Compound & System & Functional & Remark & Result \\
\hline
CH$_{2}$C(O)CHC(CH)O* dissociation to CH$_{2}$C(O)CHC(C)O* + H* at the (100) surface of rhodium & - & RPBE//rev-vdW-DF2 & - & activation barrier from the adsorbed reactant 0.48 eV \\
oxidative attack of aqueous H$_{2}$O$_{2}$, accompanied by the F⁻ ion, on the Ge–Si bond of the SiGe model cluster GeH(OH)$_{2}$-SiH$_{3}$ & alternative pathway (not the lowest found), stepwise oxidation, +3 explicit H2O, 1 M etchant preassociated & LC-ωPBE-D3(BJ)/SMD//B3LYP-D4 & this method missed its lab check; rough, as a constrained structure stands in for a saddle; ωB97M-V's barriers for Ge and SiGe are far above those from measured etch rates & Gibbs energy barrier at 25 °C (largest rise from the reactants or any minimum reached first) 120.6 kJ/mol \\